Computed values

MgBa2Te3 [Pnma, no. 62] by HSE06 → formation energy -1.71 eV/atom
SnCr2F8 [P2/c, no. 13] by r²SCAN → formation energy -2.91 eV/atom
Bi8Mo4O25 [P1, no. 1] by r2SCAN+rVV10 → formation energy -1.69 eV/atom
Nb12Ta6LiC15S6 [P-31m, no. 162] by r²SCAN → formation energy -0.85 eV/atom
TlIr8W [I4/mmm, no. 139] by r²SCAN → formation energy -0.04 eV/atom
Mn15Cs4S21 [C2/m, no. 12] by r²SCAN → formation energy -1.06 eV/atom
Al6ScBC6 [R-3m, no. 166] by r²SCAN → formation energy -0.35 eV/atom
TaTi2O2N [P-6m2, no. 187] by r²SCAN → formation energy -2.30 eV/atom